First-principles data

- Mo(110) with 3.6 Cl/nm² on the terrace, etch step *MoO2 + *Cl → MoO2Cl(g) (the Mo is an adatom, and takes Cl from the terrace), in-plane supercell area: 1.12 nm2: r2SCAN+rVV10 (remark: not checked against measurements; a higher saddle may lie on the way) ΔE‡ 0.60 eV, reverse barrier height referenced to the adsorbed products 0.16 eV
- AlI dissociation step on Al-terminated Al<sub>3</sub>Ta(110) (AlI(a) → Al(a) + I(a)): harmonic transition-state theory on rev-vdW-DF2 (remark: this method missed its lab check on barriers; the surface itself rearranges; the saddle has no imaginary mode on a rigid slab) log10 k<sub>fwd</sub> (s⁻¹) at 200 °C 11.6, log10 k<sub>fwd</sub> (s⁻¹) at 300 °C 11.8, log10 k<sub>fwd</sub> (s⁻¹) at 400 °C 11.9
- Ge-Ge bond cleavage by aqueous HF in the Ge(SiH<sub>3</sub>)<sub>2</sub>(OH)-GeH<sub>3</sub> cluster model of SiGe, 3 additional explicit water molecules, 1 M etchant, direct pathway without adduct formation: LC-ωPBE-D3(BJ)/SMD//B3LYP-D4 (remark: this method missed its lab check; ωB97M-V's barriers for Ge and SiGe are far above those from measured etch rates) largest free energy barrier at 25 °C measured from the reactants or any preceding minimum 154.0 kJ mol⁻¹, log10 of the pseudo-first-order Eyring rate constant per bond in s⁻¹ at 25 °C and 1 mol/L etchant -14.2
- bare Pt(111) as against amorphous HfO<sub>2</sub> with 6.7 × 10¹⁴ OH/cm², initial uptake of tetrakis(dimethylamido)hafnium after the inhibitor 3-hexyne (100 Pa; a full layer wherever it stays), p<sub>precursor</sub> = 10 Pa: transition-state theory on rev-vdW-DF2//r2SCAN+rVV10 (no better than guessing on published processes) (remark: this method missed its lab check on sticking probabilities; first steps on ideal surfaces, not a film's selectivity; one patch of a glass that a learned potential made; this approach missed its lab check on selectivity; uptake on Pt(111) is rough) log10 of the relative uptake rate on Pt(111) versus HfO<sub>2</sub> at 150 °C -19.4, log10 of the relative uptake rate on Pt(111) versus HfO<sub>2</sub> at 250 °C -17.6, log10 of the relative uptake rate on Pt(111) versus HfO<sub>2</sub> at 350 °C -16.1